Simulation summary

amorphous HfO2 with 6.7 OH per nm², reaction HfCl4 → HfCl3* + Cl* at a full inhibitor layer of butylamine (bound by BuNH2 + OH* → C4H10N* + H2O; 4.2 per nm²), less one molecule per cell,, 1.19 nm² cell
functional: HSE06-D3(BJ)//r2SCAN+rVV10
remark: not checked against measurements; one patch of a glass that a learned potential made
energy of the adsorbed products relative to the separated reactants: -2.10 eV

amorphous Al2O3 layer on a bixbyite-structured In2O3(001) substrate, mean line of the regular O atoms inside the amorphous Al2O3 in a stack
functional: PBEsol on HSE06 geometries
remark: one small model of the interface
σ(ΔE_B) over atoms for O 1s (initial state): 0.43 eV

substrate-free film of 16 cation planes cut parallel to (110) from a halite-type GaN crystal (Fm-3m), bare
functional: one-shot HSE06 on r2SCAN+rVV10 orbitals and geometries
remark: not checked against measurements
surface energy γ (mean of both faces): 0.46 J m-2
ΔE vs. bulk WZ (P63mc): 1017.1 meV per cation
energy of the crystal that it was cut from relative to the bulk wurtzite (P63mc) phase: 971.7 meV per cation

SnHF⁺ → H⁺ + SnF in the gas phase
functional: ωB97M-V//ωB97X-D3(BJ)
remark: not checked against measurements
D(0 K): 6.63 eV

amorphous InGaZnO4 quenched at 3 K/ps, O atom (bonded to 1 In, 1 Ga and 2 Zn; 2.84 Å from the defect) at an O vacancy holding one H (charge +1; as H on metal; the missing O was bonded to 3 In and 1 Zn; nearest metals In at 2.1 Å, In at 2.1 Å, In at 2.5 Å, Zn at 2.7 Å and Ga at 3.1 Å)
functional: r2SCAN meta-GGA
remark: not checked against measurements; a learned potential made the glass; without the cell's charged background, about 0.2 eV higher per unit of positive charge; with the core hole its sign may differ
initial-state ΔBE(O 1s) vs. the O mean in the defect-free film: 0.76 eV
initial-state O 1s core-level binding energy shift relative to the same atom in the defect-free structure: 0.31 eV

gas-phase reaction NbF4(OEt) → NbF4 + OEt
functional: CCSD(T)//PBE0-D3(BJ)
remark: not checked against measurements
enthalpy of bond dissociation at 298 K: 392.6 kJ/mol

Si(100)-(2×1), with one Cl on each dimer atom, surface Si atom (bonded to Cl and 2 Si, and to N of the adsorbate; 1.5 Å below the adsorbate-free surface's top heavy atom) beside reacted NF3 (split into N (on Si) and 3 × F (on Si)), coverage 0.85 per nm²
functional: HSE06 ΔSCF on r2SCAN+rVV10 geometries
remark: other products may be lower
Si 2p3/2 core-level binding energy (CLBE, from the surface's pre-adsorption vacuum level, aligned to one measured peak): 105.88 eV
E_B(Si 2p3/2) − E_B(substrate Si 2p3/2): 0.81 eV

bixbyite In2O3 (Ia-3, cubic), manganese diffusing interstitially, path: the lowest for long-range travel, charge +2
functional: HSE06 hybrid DFT
remark: the supercell may bias an open shell's anisotropy; not checked against measurements
lowest principal value of the elastic dipole difference, saddle point minus orientation-averaged ground state (positive = expansive): -1.7 eV
intermediate principal component of the activation elastic dipole, saddle point minus orientation-averaged ground state (positive if it expands the crystal): 7.7 eV
maximum eigenvalue of the elastic dipole difference P_saddle − ⟨P_gs⟩, with ⟨ ⟩ the average over orientations (positive = expansive): 11.8 eV